DFT results

compound & space group & case & theory & remark & result \\
\hline
Sr2CdO3 & I4/mmm & at 16 GPa & DFT-PBEsol & - & mean high-frequency relative permittivity 4.699; direction-averaged n(0) 2.168; birefringence (n_e − n_o) 0.009 \\
SrCu4P2 & R-3m & - & DFT-PBEsol & without LO-TO splitting & highest Γ-point phonon frequency 298 cm⁻¹ \\
ZnCdSSe & Cm & -0.5% biaxial strain in the (001) plane & DFT (r2SCAN) & - & E_strained − E_unstrained 0.313 meV per atom; half-trace of the in-plane stress tensor (compression negative) -0.423 GPa \\
La3LuS4F4 & Imm2 & - & r2SCAN+D4 & - & mean high-frequency relative permittivity 5.267; direction-averaged n(0) 2.295 \\